At the r2SCAN level, CoNiIr (Imm2, No. 44) shows an electron occupation of the 3d subshell per cobalt atom of 7.7, a band center ε_3d − EF of occupied Co states of -2.84 eV, an electron occupation of the 3d subshell per nickel atom of 8.8, a band center ε_3d − EF of occupied Ni states of -2.17 eV, an electron occupation of the 5d subshell per iridium atom of 8.0 and a band center ε_5d − EF of occupied Ir states of -3.49 eV.
At the r2SCAN level, Ti4ZnAlO2 (P-6m2, No. 187) shows a modulus of the aluminum nuclear quadrupole coupling e²Qq/h of 13.3 MHz, a highest Al NQR frequency of 3.99 MHz, a zz component of the O electric-field-gradient tensor in its principal axis system of -0.50 ×10²¹ V/m², an EFG asymmetry (O) of 0.00, a modulus of the oxygen nuclear quadrupole coupling e²Qq/h of 0.308 MHz and a highest O NQR frequency of 0.092 MHz.
At the r2SCAN+rVV10 level, Fr2SnI6 (Fm-3m, No. 225) shows a nearest-neighbour Sn–I distance of 2.88 angstrom and a nearest-neighbour Fr–I distance of 4.13 angstrom.
According to r2SCAN+rVV10, InTiTe2 (P-3m1, No. 164) has a nearest-neighbour Ti–Te distance of 2.81 angstrom and a nearest-neighbour In–Te distance of 3.39 angstrom.